Simulation summary

When the (100) facet of tetragonal SrMgPdGe₂ [I-4m2] (thickness t = 6.4 Å) is calculated with r2SCAN, the E_vac − E_F is 3.7 eV.